Formula & Space group & System & Functional & Remark & Result \\
\hline
Ba2 H2 Se1 & I4/mmm, tetragonal & +1% biaxial strain in the (100) plane & PBEsol & without LO-TO splitting & top zone-centre optical mode 843 1/cm \\
Ag1 Cu1 Ti1 & P6$_{3}$/mmc, hexagonal & - & SCAN & doubtful: it includes the strain energy of another functional's geometry & formation energy from the elements -0.02 eV atom⁻¹ \\
Al6 As1 P5 & C222, orthorhombic & +1.6% uniaxial strain along [010] & r2SCAN & - & strain energy per atom 1.554 meV per atom; uniaxial normal stress (compression negative) 1.522 GPa \\
Ge1 Pb2 Te3 & P$\bar{3}$m1, trigonal & - & HSE06 & without LO-TO splitting & top zone-centre optical mode 142 1/cm \\